At the DFT (r2SCAN) level, Li5Ir2AlSi2 in R3m (element: Al) shows a mean Al 2p3/2 core-level shift due to screening of 0.25 eV.